First-principles data

## aluminum orthoniobate (No. 13), (111) surface plane, O-terminated, with O and O beneath
DFT (r2SCAN) results
outer atoms move out from slab middle (O): -0.05 Å

## CaIr3Si7 (R-3c), (10-11) surface, ending in half a plane of IrSi over Si
DFT (r2SCAN) results
outer atoms move out from slab middle (Si): -0.43 Å
outer atoms move out from slab middle (Ir): -0.25 Å

## Ba3Zn4Si2 (C2/m), (100) surface, ending in half a plane of Ba over Zn and Si
DFT (r2SCAN) results
outer atoms move out from slab middle (Ba): -0.01 Å

## ZrAg6F12 (No. 148), (11-20) surface plane, AgF-terminated, with F beneath
DFT (r2SCAN) results
outer atoms move out from slab middle (F): -0.72 Å
outer atoms move out from slab middle (Ag): -1.06 Å

## Cu9O20P4H2 (No. 2), (01-1) surface plane, O-terminated, with Cu beneath
DFT (r2SCAN) results
outer atoms move out from slab middle (O): -0.08 Å

## Sc3Fe2Si3 (Cmcm), (100) surface, ending in Sc3Fe2Si3 over Sc3Fe2Si3
DFT (r2SCAN) results
outer atoms move out from slab middle (Fe): -0.02 Å

## Ga9Pt2Y3 (No. 71), (100) surface plane, Ga9Pt2Y3-terminated, with Ga9Pt2Y3 beneath
DFT (r2SCAN) results
outer atoms move out from slab middle (Y): -0.07 Å
outer atoms move out from slab middle (Pt): -0.19 Å

## ε-InAu3, (010) surface plane, terminated by a half-occupied layer of Au, with AuIn beneath
DFT (r2SCAN) results
outer atoms move out from slab middle (Au): -0.36 Å

## Ru2Y2Si2C (No. 12), (100) surface plane, terminated by a half-occupied layer of C, with Y beneath
DFT (r2SCAN) results
outer atoms move out from slab middle (C): -0.34 Å

## ZnBa2Se3 (No. 62), (101) surface plane, Ba-terminated, with 2 Se and Se beneath
r2SCAN+rVV10 results
outer atoms move out from slab middle (Ba): -0.42 Å

## tetragonal MnFeAs (P4/nmm), (110) surface, ending in half a plane of Fe over MnAs
DFT (r2SCAN) results
outer atoms move out from slab middle (Fe): -0.49 Å

## C8H10Cl2MnN4O2 (C2/c), (100) surface, ending in H over C
r2SCAN+rVV10 results
outer atoms move out from slab middle (H): -0.12 Å

## Pb3Eu5 (No. 140), (110) surface plane, terminated by a half-occupied layer of Eu2Pb2, with 2 Eu beneath
DFT (r2SCAN) results
outer atoms move out from slab middle (Eu): 0.03 Å
outer atoms move out from slab middle (Pb): -0.28 Å

## Ga10PdLa2 (No. 139), (101) surface plane, Ga-terminated, with Ga, Ga, Ga and La beneath
DFT (r2SCAN) results
outer atoms move out from slab middle (Ga): -0.09 Å

## orthorhombic disilver sulfate, (111) surface plane, Ag-terminated, with O beneath
DFT (r2SCAN) results
outer atoms move out from slab middle (Ag): -0.36 Å

## SnCoTeO6 (No. 163), (0001) surface plane, terminated by a half-occupied layer of Co, with 3 O beneath
r2SCAN+U results
outer atoms move out from slab middle (Co): -0.80 Å